Simulation summary

wurtzite aluminum nitride, pair made of a substitutional C impurity at the N site and a substitutional Ca impurity at the Al site, charge +1, spin 1/2, about Cs symmetry, nucleus: Al with 4 N at 1.85 to 1.91 Å, 1.91 Å from the atom with the most spin, mean of 2 alike; DD-PBE0 on HSE06 geometries (remark: this charge is never the stable one; the isotropic part lacks core polarization); ²⁷Al isotropic hyperfine coupling constant -28.0 MHz; b(²⁷Al) = (A∥ − A_iso)/2 0.93 MHz